Computed values

Formula, Symmetry, Theory, Remark, Energy of mixing from BaSn5 and BaGa5 in the P6/mmm structure [meV/atom]
intermetallic BaGa4Sn, "P3m1, no. 156", r2SCAN meta-GGA, doubtful, 23.61